Computed values

MACE-MPA-0 (machine-learned potential) run on O2Sb2Te in I4/mmm finished: frequency of the lowest Γ-point optical mode (negative values denote imaginary frequencies) = -73.64 cm^-1
MACE-MPA-0 (machine-learned potential) run on Al2As6Ga5Sb in R3m, +1% uniaxial deformation along [11-20] finished: frequency of the lowest Γ-point optical mode (negative values denote imaginary frequencies) = 29.08 cm^-1
r²SCAN run on Ga3Al5Sb8 in R3m finished: frequency of the lowest Γ-point optical mode (negative values denote imaginary frequencies) = 26.02 cm^-1, lattice thermal conductivity (κxx + κyy + κzz)/3 at 300 K = 34.92 W/m·K, phonon thermal conductivity perpendicular to the c-axis at 300 K = 38.35 W/m·K, phonon thermal conductivity along the c-axis at 300 K = 28.07 W/m·K, mean κ_lat of the monoisotopic crystal at T = 300 K = 35.70 W/m·K
HISS run on AgLaO in P4/nmm finished: frequency of the lowest Γ-point optical mode (negative values denote imaginary frequencies) = 43.41 cm^-1